compound; space group; case; method; result
hexagonal AuHf₄N₂Sn; No. 187; Hf_{Au}⁰ defect, 32-atom cell, from the pure elements; DFT-PBEsol; E_form 1.4 eV
tetragonal LaP₂Rh₂ (100) surface; No. 129; 12.5 Å film; DFT-PBEsol; theoretical energy band gap 0.0 eV